Calculated properties

DFT (r2SCAN) gives a neutral N vacancy (site 3 of 3) in Hf3Zr2N5 in C2/m (30-atom cell) an average outward displacement of the defect's nearest neighbors of 0.035 Å and a largest atomic shift in the host crystal of 0.049 Å.
DFT (r2SCAN) predicts that a neutral Zr vacancy (next to 6 N) in HfZr2CN2 in P3m1 (24-atom cell) has an average outward displacement of the defect's nearest neighbors of 0.115 Å and a largest atomic shift in the host crystal of 0.117 Å.
DFT-PBEsol predicts that the neutral Hf(Sr) defect in HfO6SnSr2 in I4/m (30 atoms/cell) has an average outward displacement of the defect's nearest neighbors of -0.265 Å and a largest atomic shift in the host crystal of 0.541 Å.
DFT (r2SCAN) gives the neutral V(Ga) defect (site 2 of 3) in ordered In0.5Ga0.5N in Cm (36 atoms/cell) an average outward displacement of the defect's nearest neighbors of 0.283 Å and a largest atomic shift in the host crystal of 0.336 Å.
DFT-PBEsol gives the neutral Mn(Ta) defect in MnTa2V3 in R-3m (24 atoms/cell) an average outward displacement of the defect's nearest neighbors of -0.015 Å and a largest atomic shift in the host crystal of 0.025 Å.
DFT-PBEsol predicts that the neutral Se(S) defect (site 3 of 3) in MgSSeZn in P3m1 (48 atoms/cell) has an average outward displacement of the defect's nearest neighbors of 0.080 Å and a largest atomic shift in the host crystal of 0.088 Å.
DFT-PBEsol predicts that the neutral Sb(As) defect in As2In6P3Sb in P-4m2 (24 atoms/cell) has an average outward displacement of the defect's nearest neighbors of 0.120 Å and a largest atomic shift in the host crystal of 0.123 Å.
rev-vdW-DF2 predicts that the neutral S(Sn) defect (site 2 of 2) in PtSSe5Sn2 in P3m1 (36 atoms/cell) has an average outward displacement of the defect's nearest neighbors of -0.085 Å and a largest atomic shift in the host crystal of 0.111 Å.
DFT (LDA) predicts that the neutral V(As) defect (7-fold site) in As2Zr in Pnma (24 atoms/cell) has an average outward displacement of the defect's nearest neighbors of 0.008 Å and a largest atomic shift in the host crystal of 0.122 Å.
DFT (LDA) predicts that the neutral V(O) defect (site 1 of 2) in MnO6Sr2Ti in I4/m (40 atoms/cell) has an average outward displacement of the defect's nearest neighbors of 0.075 Å and a largest atomic shift in the host crystal of 0.155 Å.
DFT-PBE gives a neutral Ta vacancy in TaNbC2 in P-6m2 (36-atom cell) an average outward displacement of the defect's nearest neighbors of 0.193 Å and a largest atomic shift in the host crystal of 0.209 Å.
DFT-PBE predicts that the neutral V(Au) defect in Heusler AlAu2Mn (32 atoms/cell) has an average outward displacement of the defect's nearest neighbors of -0.051 Å and a largest atomic shift in the host crystal of 0.095 Å.
DFT-PBE gives the neutral Ni(Zr) defect in AuBe5-type Ni5Zr (24 atoms/cell) an average outward displacement of the defect's nearest neighbors of -0.040 Å and a largest atomic shift in the host crystal of 0.065 Å.
DFT-PBE predicts that a neutral As vacancy (site 2 of 4) in Ga3AlAs4 in Pm (32-atom cell) has an average outward displacement of the defect's nearest neighbors of -0.196 Å and a largest atomic shift in the host crystal of 0.554 Å.
DFT-PBE predicts that the neutral V(P) defect (site 2 of 3) in AlAsGa3P3 in R3m (32 atoms/cell) has an average outward displacement of the defect's nearest neighbors of -0.104 Å and a largest atomic shift in the host crystal of 0.279 Å.
DFT (r2SCAN) gives the neutral Cd(Zn) defect in Cd3S3SeZn in R3m (32 atoms/cell) an average outward displacement of the defect's nearest neighbors of 0.175 Å and a largest atomic shift in the host crystal of 0.179 Å.
PBE+D3(BJ) predicts that a neutral Ga-on-Se antisite (site 1 of 2) in γ-GaSe in R3m (under +2% of biaxial strain in the (0001) plane, 28-atom cell) has an average outward displacement of the defect's nearest neighbors of 0.086 Å and a largest atomic shift in the host crystal of 0.153 Å.
DFT-PBEsol gives a neutral Ge-on-Si antisite (site 1 of 2) in GeSi2N4 in P21/m (28-atom cell) an average outward displacement of the defect's nearest neighbors of 0.077 Å and a largest atomic shift in the host crystal of 0.090 Å.
DFT-PBE predicts that the neutral Te(Se) defect (next to 4 Be) in Be2Se2Te3Zn3 in Cm (30 atoms/cell) has an average outward displacement of the defect's nearest neighbors of 0.132 Å and a largest atomic shift in the host crystal of 0.160 Å.
PBE+D3(BJ) predicts that the neutral V(S) defect (next to 3 Mo) in ordered W0.5Mo0.5S2 in P-6m2 (24-atom simulation cell, -3% equibiaxial strain parallel to (0001)) has an average outward displacement of the defect's nearest neighbors of -0.030 Å and a largest atomic shift in the host crystal of 0.040 Å.
rVV10 gives a neutral Cl vacancy in VOCl in Pmmn (under +1.5% of biaxial strain in the (001) plane, 24-atom cell) an average outward displacement of the defect's nearest neighbors of 0.260 Å and a largest atomic shift in the host crystal of 0.274 Å.
DFT-PBEsol predicts that a neutral Hf vacancy (site 1 of 2) in Hf2Zr2C3 in R3m (28-atom cell) has an average outward displacement of the defect's nearest neighbors of 0.092 Å and a largest atomic shift in the host crystal of 0.108 Å.
DFT-PBE predicts that the neutral V(As) defect (next to 1 Ga and 3 In) in ordered In0.5Ga0.5As in R3m (32 atoms/cell) has an average outward displacement of the defect's nearest neighbors of -0.163 Å and a largest atomic shift in the host crystal of 0.298 Å.
DFT (r2SCAN) predicts that the neutral In(As) defect (next to 4 In) in AlAs4GaIn2 in R3m (32 atoms/cell) has an average outward displacement of the defect's nearest neighbors of 0.114 Å and a largest atomic shift in the host crystal of 0.203 Å.